First-principles data

DFT-r2SCAN run on Na3VTe4 (R3m, no. 160), at a pressure of 1.5 GPa finished: volume = 29 Å³ per atom